ErAgSi [No. 189] by PBEsol → formation energy per atom -0.6 eV atom⁻¹
MnRhPdGa [F-43m] by RPA@PBEsol (remark: doubtful: it includes the strain energy of another functional's geometry) → formation energy per atom -0.6 eV atom⁻¹
Ti₄C₅ [No. 87] by PBEsol → formation energy per atom 0.0 eV atom⁻¹
NbB3 [R-3m] by PBEsol → formation energy per atom -0.5 eV atom⁻¹
RuNi₃Pt₂ [No. 156] by GAM (remark: doubtful: it includes the strain energy of another functional's geometry) → formation energy per atom 0.1 eV atom⁻¹
MgSn₂Sb₂ [No. 36] by PBEsol → formation energy per atom -0.1 eV atom⁻¹
H₂MgF₄ [No. 12] by PBEsol+D3 (remark: doubtful: it includes the strain energy of another functional's geometry) → formation energy per atom -2.4 eV atom⁻¹
Na₃BrI₂ [No. 8], P1 order by PBEsol → formation energy per atom -1.4 eV atom⁻¹
CdMg₄Se₃Te₂ [No. 8] by BEEF-vdW → formation energy per atom -1.0 eV atom⁻¹
Re₅Ag₃ [No. 35] by HSE06 → formation energy per atom 0.5 eV atom⁻¹
HfMnPt₂ [No. 123] by PET-OMat-S (machine-learned potential) → formation energy per atom -0.8 eV atom⁻¹
VPt₂SSe₅ [No. 8] by rev-vdW-DF2 → formation energy per atom -0.5 eV atom⁻¹
VCoGe₂ [No. 129] by r2SCAN → formation energy per atom -0.1 eV atom⁻¹
CsLiCdF₆ [No. 163] by r2SCAN → formation energy per atom -2.1 eV atom⁻¹
Ge3In2Te6 [R-3m] by LDA (remark: doubtful: it includes the strain energy of another functional's geometry) → formation energy per atom -0.1 eV atom⁻¹
Y₃CuSe₆ [No. 2] by PBEsol → formation energy per atom -1.4 eV atom⁻¹
C₂H₉N₄O₄P [No. 9] by rVV10 → formation energy per atom -0.8 eV atom⁻¹
C₁₈H₁₀S₂ [No. 14] by vdW-DF3-opt2 → formation energy per atom 0.0 eV atom⁻¹
Hf₃PbO [No. 63] by LDA (remark: doubtful: it includes the strain energy of another functional's geometry) → formation energy per atom -1.2 eV atom⁻¹
Ca2ScBiO6 [R-3] by LDA (remark: doubtful: it includes the strain energy of another functional's geometry) → formation energy per atom -2.8 eV atom⁻¹
Rh6AgCu [C2/m] by SevenNet-0 (machine-learned potential) → formation energy per atom 0.2 eV atom⁻¹
PdCuSn₆ [No. 148] by MACE-MPA-0 (machine-learned potential) → formation energy per atom -0.1 eV atom⁻¹
FeCo₂Ni₂Pt [No. 8] by r2SCAN → formation energy per atom -0.1 eV atom⁻¹
CsYMnCl₆ [No. 163] by r2SCAN → formation energy per atom -2.2 eV atom⁻¹
MnVO4 [Cmmm] by r2SCAN → formation energy per atom -2.4 eV atom⁻¹
Li₃AsSe₄ [No. 215] by MACE-MPA-0 (machine-learned potential) → formation energy per atom -0.7 eV atom⁻¹
Ge₇C [No. 215] by MACE-MPA-0 (machine-learned potential) → formation energy per atom 0.3 eV atom⁻¹
CoCuAl [No. 107] by revTPSS → formation energy per atom -0.2 eV atom⁻¹
FeGe₂C₆P₆ [No. 162] by LDA (remark: doubtful: it includes the strain energy of another functional's geometry) → formation energy per atom 1.2 eV atom⁻¹
Nb₂Se [No. 129] by SOGGA (remark: doubtful: it includes the strain energy of another functional's geometry) → formation energy per atom -0.6 eV atom⁻¹
MgScTa [No. 107] by MS0 → formation energy per atom 0.2 eV atom⁻¹
Fe₆CoGe [No. 123] by PET-OMat-S (machine-learned potential) → formation energy per atom -0.1 eV atom⁻¹